DFT results

Task: estimate the rev-vdW-DF2 result for Cp adsorbed on Si-terminated MnP-type RhSi(011) (axes b < a < c).
Answer: shortest bond from adsorbate C to surface Si 2.00 Å and longest C-C bond length within the adsorbate 1.49 Å

Q: What does harmonic transition-state theory on rev-vdW-DF2 give for the reaction Al(Me-amd)(CH3)2* → Al(CH3)2* + Me-amd* on Ni(111) (Me-amd: N,N'-dimethylacetamidinate) (remark: this method missed its lab check on barriers)?
A: The log10 of the forward rate constant in s⁻¹ (200 °C) is 9.5, the log10 of the forward rate constant in s⁻¹ (300 °C) is 10.2, the log10 of the forward rate constant in s⁻¹ (400 °C) is 10.6, the log10 of the backward rate constant in s⁻¹ (300 °C, per site at unit coverages) is 10.3 and the log10 of the reaction probability per collision from the gas (300 °C) is 0.0.

Task: estimate the HSE06 ΔSCF result for an O atom (bonded to 3 Al at 1.77 to 1.80 Å; 5.1 Å into the amorphous Al2O3 from the interface) in a stack of Al2O3 on cation-terminated In0.5Ga0.5As(001) (remark: atoms' shifts narrowly missed their lab check; one small model of the interface; the alloy is an ordered stand-in).
Answer: core-level O 1s binding-energy shift (relative to the mean line inside the amorphous Al2O3) 0.39 eV

Task: estimate the a mean-field microkinetic model on optB88-vdW//rev-vdW-DF2 (worse than guessing on published processes) result for thermal ALD of Ru on Ru(0001) from Ru(MeCp)2, then O3, then H2 (doses: 10 Pa for 2 s then 100 Pa for 10 s then 100 Pa for 10 s, with 5 s purges) (remark: this model missed its lab check; the model has no sink for the precursor's carbon, so any that stays limits growth).
Answer: lowest temperature of the ALD window (scanned from 50 to 400 °C) 200 °C

Q: What does r²SCAN ΔSCF give for an O atom (of a hydroxyl; neighbours Zn at 2.01 Å (which has 5 O), Zn at 2.04 Å (4 O), Zn at 2.08 Å (5 O); H at 1.007 Å; 1.01 Å from the defect) at interstitial H (charge +1; as a hydroxyl; nearest metals Zn at 2.3 Å, Zn at 2.3 Å, Zn at 2.5 Å, In at 2.6 Å and In at 2.7 Å) in In-Ga-Zn oxide (amorphous, 3:1:2 metal atomic ratio) (remark: a learned potential made the glass; without the cell's charged background, about 0.2 eV higher per unit of positive charge)?
A: The core-level O 1s binding-energy shift (relative to its element's mean in the defect-free film) is 0.76 eV.

Task: estimate the rev-vdW-DF2 result for an ordered monolayer of the thiol C8H18S (R-SH → RS* + ½ H2, R = octyl) on bare Rh(111) (4.6 molecules per nm², 2 per cell) (remark: this kind of calculation missed its lab check; such tilts were far too large).
Answer: mean tilt of the tails from the surface normal 37 degrees

Task: estimate the r²SCAN+rVV10 result for XeF2 adsorbed on bare TiN(100) (coverage 0.86 per nm², reacted: split into Xe (on Ti) and 2 × F (on Ti), 2 Xe-F bonds opened) (remark: this method missed its lab check).
Answer: reactive adsorption energy from the gas (negative if exothermic) -8.21 eV

Task: estimate the r2SCAN result for cubic Cu (Fm-3m) (uniaxial strain ⊥ (110), zero transverse strain) (remark: past the first instability in r2SCAN).
Answer: volume change (at 33% tensile strain) 33.0 %, volume change (at 36% tensile strain) 36.0 %, volume change (at 39% tensile strain) 39.0 %, volume change (at 42% tensile strain) 42.0 %, volume change (at 45% tensile strain) 45.0 % and volume change (at 48% tensile strain) 48.0 %

Task: estimate the rev-vdW-DF2 result for the splitting of adsorbed SiH into hydrogen and silicon adatoms on the NiSi(111) face with a mixed nickel and silicon termination (remark: not checked against measurements).
Answer: reaction energy (each species adsorbed separately) -0.28 eV

Q: What does PBEsol on HSE06 geometries give for Ru on Hf's site in monoclinic HfO2 (P21/c) (charge 0, spin 1, about C1 symmetry, nucleus: O with 1 Ru at 1.98 Å and 2 Hf at 2.12 to 2.17 Å, 1.98 Å from the atom with the most spin)?
A: The isotropic ¹⁷O hyperfine coupling a is -1.07 MHz, the axial ¹⁷O hyperfine coupling b (A∥ = a + 2b) is -8.35 MHz, the quadrupole coupling eQVzz/h of ¹⁷O is -4.30 MHz and the net spin on the atom (in its Voronoi cell) is 0.123 electrons.

Q: What does PBEsol (partly with r²SCAN force constants) + T-matrix and Boltzmann transport give for interstitial Mg in 4H-SiC (P63mc) (4H polytype, charge +2, no free-carrier scattering, 1e20 defects/cm³) (remark: the same calculation in r2SCAN missed its lab check on dopants that give free carriers; the defect's scattering is probably a little low; from a small supercell, whose images affect the defect strongly)?
A: The mean phonon-defect scattering rate (2 THz) is 0.13 ns⁻¹, the mean phonon-defect scattering rate (3 THz) is 0.70 ns⁻¹, the mean phonon-defect scattering rate (4 THz) is 2.4 ns⁻¹, the mean phonon-defect scattering rate (6 THz) is 17 ns⁻¹, the mean phonon-defect scattering rate (8 THz) is 120 ns⁻¹ and the mean phonon-defect scattering rate (12 THz) is 160 ns⁻¹.

Task: estimate the r2SCAN result for a regular Hf-O bond near the interface of amorphous HfO2 on amorphous InGaZnO4 (1.5 Å into the amorphous HfO2 from interface 2, total charge 0, reaction: Hf-O + H2 → Hf-H + H-O) (remark: one path at one site in one model; more than one step, with one saddle converged; not checked against measurements).
Answer: energy of the transition state relative to the neutral site alone and H2 in the gas 2.27 eV

Q: What does r2SCAN give for H interstitial in amorphous InGaZnO4 (cooling rate 270 K/ps) (charge state -1, H forms a hydroxyl on an O with two Zn neighbours (1.95, 2.24 Å) and one In (2.25 Å), nearest other O 2.42 Å from H) (remark: a learned potential made the glass; this method's wavenumbers just missed their lab check)?
A: The harmonic O-H stretch wavenumber is 3644 cm-1, the O-H bond length is 0.967 Å and the Bader charge of H is 0.53 e.

Task: estimate the r²SCAN+rVV10 result for an ordinary Si-Si bond near the interface between SiO2 and Si(001) (model 2) (1.9 Å into the Si from interface 1, total charge 0, reaction: Si-Si + H2 → Si-H + H-Si) (remark: one path at one site in one model; not checked against measurements).
Answer: energy of the initial state relative to the neutral site alone and H2 in the gas 0.00 eV, energy of the transition state relative to the neutral site alone and H2 in the gas 1.83 eV and energy of the final state relative to the neutral site alone and H2 in the gas -0.03 eV

Q: What does r²SCAN + T-matrix and Boltzmann transport give for interstitial Fe in diamond cubic Si (Fd-3m) (neutral, 2 unpaired electrons) (remark: this method missed its lab check; leaves out scattering by the defect's spin or reorientation)?
A: The lattice thermal conductivity at 300 K (1e17 defects/cm³) is 165 W/(m K), the lattice thermal conductivity at 300 K (1e18 defects/cm³) is 162 W/(m K), the lattice thermal conductivity at 300 K (1e19 defects/cm³) is 145 W/(m K), the lattice thermal conductivity at 300 K (1e20 defects/cm³) is 91.5 W/(m K) and the lattice thermal conductivity at 300 K (1e21 defects/cm³) is 38.1 W/(m K).

Task: estimate the RPBE on rescaled r²SCAN geometries result for a freestanding 3.11 nm (111) film of cubic Ir (Fm-3m) (14 layers of atoms, upper face decorated with ordered hydrogen adatoms (7.8 nm⁻²), J ∥ [1-21], T = 300 K) (remark: not checked against measurements).
Answer: ballistic conductance per width (Fermi level shifted by -0.2 eV) 59.5 G₀/nm, ballistic conductance per width (Fermi level shifted by -0.1 eV) 59.6 G₀/nm, ballistic conductance per width (Fermi level shifted by +0.1 eV) 60.4 G₀/nm and ballistic conductance per width (Fermi level shifted by +0.2 eV) 60.1 G₀/nm

Q: What does ωB97X-D3(BJ) give for the gas-phase silylation Rh(C2H4)2(acac) + Si2H6 → Rh(C2H4)2(SiH3) + SiH3OC(CH3)(CHC(CH3)(O)) (acac: acetylacetonate)?
A: The Rh-O distance (reacting bond in the first reactant) is 2.05 Å, the Rh-O Mayer bond order (reacting bond in the first reactant) is 0.72, the Hirshfeld charge on the Rh in the first reactant is 0.36 e, the Si-Si distance (reacting bond in the second reactant) is 2.33 Å, the Si-Si Mayer bond order (reacting bond in the second reactant) is 0.95 and the Hirshfeld charge on the Si at the reaction site in the second reactant is 0.2 e.

Task: estimate the HSE06 on r²SCAN+rVV10 geometries result for polar orthorhombic (Pca21) HfO2 with Bi on 12.5% of the cation sites and compensating vacancies on 3.12% of the O sites (stress-free, one quasi-random Hf28Bi4O62 cell, uniform polarization reversal with the polar and spacer layers swapping roles) (remark: not checked against measurements).
Answer: switching barrier 38.5 meV per formula unit

Task: estimate the r²SCAN+rVV10 result for WF6 adsorbed on β-Si3N4(0001) with 6.0 NH2 and 6.0 NH per nm² (coverage 0.67 per nm², intact) (remark: not checked against measurements).
Answer: adsorption energy (negative if bound) -1.04 eV

Q: What does r²SCAN+rVV10 give for the band of the antisymmetric Si-O stretch of O bonded to two Si (the highest in wavenumber of 3 such; one mode per cell) on amorphous SiO2 slab terminated with 2.1 O-Si(CH3)3 and 2.1 OH per nm² of surface (lateral cell size 1.5 nm²) (remark: such values missed their lab check in r2SCAN+rVV10; one small patch, and a learned potential made the glass)?
A: The harmonic wavenumber is 1123 cm-1 and the harmonic wavenumber with D in place of H is 1123 cm-1.

Q: What does HSE06 + Boltzmann transport with a constant mean free path give for tetragonal Au2 Nb3 (I4/mmm) (at the r2SCAN equilibrium geometry) (remark: the same calculation in r2SCAN missed its lab check)?
A: The apparent carrier density from the size of the mean Hall coefficient at 295 K is 5.66 ×10²² cm⁻³ and the Hall mobility at 295 K per nm of mean free path is 0.844 cm²/(V s).

Task: estimate the a collision-limit estimate on CCSD(T)//PBE0-D3(BJ) result for the gas-phase reaction AlF3(NMe3) → AlF3 + NMe3 (remark: not checked against measurements).
Answer: log10 of an upper bound on the high-pressure rate constant in s⁻¹ (200 °C) -2.6, log10 of an upper bound on the high-pressure rate constant in s⁻¹ (300 °C) 1.0 and log10 of an upper bound on the high-pressure rate constant in s⁻¹ (400 °C) 3.6

Task: estimate the ωB97M-V/SMD//B3LYP-D4 result for the aqueous cleavage of the Si-O bond of Si(CH3)-O at a corner of the cage Si4O6, whose other corners bear H (a cluster model of a low-k organosilicate) by F⁻ (3 additional explicit water molecules, 1 M etchant, associative mechanism) (remark: this method missed its lab check; the change with temperature is unreliable).
Answer: Gibbs energy barrier at 80 °C (largest rise from the reactants or any minimum reached first) 52.5 kJ/mol and log10 of the Eyring rate per bond in s⁻¹ (80 °C, 1 mol/L of etchant) 5.1

Q: What does HSE06 give for an O vacancy decorated with NH near the interface of amorphous Al2O3 on amorphous InGaZnO4 (0.2 Å from interface 1 on the amorphous InGaZnO4 side) (remark: one site in one model; a lower structure may be missing; not checked against measurements)?
A: The binding energy (positive if bound) relative to a free NH radical (Fermi level at the CBM of amorphous InGaZnO4) is 4.25 eV.

Task: estimate the optB88-vdW//rev-vdW-DF2 result for BO on Si-terminated C54-TiSi2(111) (remark: the same calculation in rev-vdW-DF2 missed its lab check).
Answer: formation energy (against BH3(g), H2O(g) and H2(g)) -1.49 eV

Task: estimate the HSE06-D3(BJ)//r²SCAN+rVV10 result for the reaction [C6H5N]H* + AlMe3 → [C6H5N]AlMe2* + CH4 (AlMe3 = trimethylaluminium) at a full inhibitor layer of aniline (bound by aniline + OH* → C6H6N* + H2O; 4.5 per nm²), less one molecule per cell, on a-Al2O3 with an OH site density of 7.2 sites/nm² (lateral cell area: 1.11 nm²) (remark: not checked against measurements; one patch of a glass that a learned potential made; the slab has a lower form).
Answer: transition-state energy (relative to the separated reactants) 0.02 eV, activation barrier (from the adsorbed state) 1.01 eV, reaction energy (from the separated reactants to the adsorbed products) -1.16 eV and reaction energy (from the separated reactants to the separated products) -1.22 eV

Q: What does RPBE on r²SCAN+rVV10 geometries give for single Re atom on unsupported 1H-phase MoS2 monolayer with a Mo vacancy and three of the S atoms bonded to it also missing, cut from the upper face (remark: the same calculation in r2SCAN+rVV10 missed its lab check)?
A: The energy relative to an adatom on the pristine sheet (at its deepest site) is -6.54 eV.

Q: What does r²SCAN-D4/SMD//B3LYP-D4 give for the aqueous-phase reaction SiH2(OH)-Si(SiH3)(GeH3)2 + OH⁻ (Si–Si cleavage, SiGe cluster model) (3 additional explicit water molecules, 1 M etchant, direct pathway without adduct formation) (remark: this method missed its lab check; the change with temperature is unreliable)?
A: The log10 of the Eyring rate per bond in s⁻¹ (80 °C, 1 mol/L of etchant) is 2.7.

Task: estimate the r²SCAN+rVV10 result for one Ar atom in non-crystalline Al3O3N (at the bottleneck of one cell, ring of 7 Al, 2 N and 5 O atoms, centered 0.81 Å from the nearest atom of the unperturbed glass, shortest Ar–Al distance 2.39 Å) (remark: not checked against measurements; a learned potential made the glass; bonds of the glass change; a lower path may be missing).
Answer: barrier to permeation (highest point of the easiest path through the glass, relative to the free gas) 5.53 eV, barrier to diffusion (highest point of the easiest path through the glass, relative to the lowest site) 4.56 eV and zero-point correction to the barrier to permeation 0.03 eV

Q: What does HSE06 give for near-interface V_O, monoclinic HfO2(001) on amorphous SiO2 (in monoclinic HfO2, 3.5 Å from interface 2, at a 3-Hf coordinated site) (remark: one site in one model; shallow levels aren't counted; the defect moves or rebonds away from this site; a nearby site is lower; a lower state of another sort isn't counted)?
A: The stable charge with the Fermi level at the VBM of monoclinic HfO2 is 2 e and the stable charge with the Fermi level at the CBM of monoclinic HfO2 is -2 e.

Task: estimate the ωB97M-V/C-PCM//B3LYP-D4 result for Si-H bond cleavage in SiH2(GeH3)-H (SiGe cluster model) by aqueous OH⁻ (3 additional explicit water molecules, 1 M etchant, associative mechanism) (remark: this method missed its lab check).
Answer: Gibbs energy barrier at 25 °C (largest rise from the reactants or any minimum reached first) 65.2 kJ/mol and log10 of the Eyring rate per bond in s⁻¹ (25 °C, 1 mol/L of etchant) 1.4

Q: What does r²SCAN on HSE06 geometries give for copper on the gallium site in wurtzite GaN (P63mc) (charge +1, spin 3/2, about C3v symmetry, nucleus: N with 1 Cu at 1.96 Å and 3 Ga at 1.97 Å, 1.96 Å from the atom with the most spin)?
A: The quadrupole coupling eQVzz/h of ¹⁴N is 1.23 MHz and the net spin on the atom (in its Voronoi cell) is 0.367 electrons.